First-principles data

Ti at the Σ9 (221)[1-10] symmetric tilt grain boundary in fcc Rh, substituting for Rh, 1.15 solute atoms per nm²; r²SCAN; d_min(Ti-Rh): 2.62 Å; Bader charge qB of the Ti impurity: 1.56 e; expansion normal to the boundary relative to the clean boundary: 0.01 Å